Task: estimate the BEEF-vdW result for ordered Ta7Si0.5Ge0.5 (Cmmm) (remark: doubtful: it includes the strain energy of another functional's geometry).
Answer: mixing enthalpy with respect to I4/mmm Ta7Ge and I4/mmm Ta7Si 0.255 meV/atom